First-principles data

At the DD-PBE0 on HSE06 geometries level, F in an interstitial position neighboring H in an interstitial position in bixbyite indium(III) oxide (charge +1, spin 1/2, about C1 symmetry, nucleus: In with 6 O at 2.08 to 2.27 Å, 2.27 Å from the atom with the most spin) (remark: the defect's images may have set the spin's place; the isotropic part lacks core polarization) shows an A$_{iso}$(¹¹⁵In) of -174 MHz and a ¹¹⁵In dipolar hyperfine coupling T (A∥ = A$_{iso}$ + 2T) of -5.46 MHz.